## Hf-site W near the a-HfO<sub>2</sub>/a-InGa<sub>3</sub>Zn<sub>2</sub>O<sub>8</sub> interface, a-HfO<sub>2</sub> side, 0.6 Å from interface 2, site with 6 O nearest neighbors
HSE06 hybrid DFT results
remark: one site in one model; one charge is only metastable; this method missed its lab check
ε(+1/0) − E<sub>VBM</sub>, a-InGa<sub>3</sub>Zn<sub>2</sub>O<sub>8</sub>: 3.50 eV
trap level (+1/0) below E<sub>C</sub> of a-InGa<sub>3</sub>Zn<sub>2</sub>O<sub>8</sub>: -0.64 eV
ε(+1/0) − E<sub>VBM</sub>, a-HfO<sub>2</sub>: 3.43 eV
trap level (+1/0) below E<sub>C</sub> of a-HfO<sub>2</sub>: 2.13 eV

## an O vacancy with added N near the interface of amorphous Al2O3 on amorphous InGa3Zn2O8, 0.3 Å into the amorphous InGa3Zn2O8 from interface 1
HISS results
remark: one site in one model; a metastable level in HSE06; the same calculation in HSE06 missed its lab check
ε(+1/0) − E<sub>VBM</sub>, a-InGa<sub>3</sub>Zn<sub>2</sub>O<sub>8</sub>: 2.67 eV